[PBEsol on rescaled r2SCAN geometries] Nb2N (P-31m), interstitial F, under 1 bar of F2, if no compound forms (remark: not checked against measurements): log₁₀ c_eq (dissolved F atoms per host atom, T = 400 °C) = -2.0, log₁₀ c_eq (dissolved F atoms per host atom, T = 800 °C) = -2.9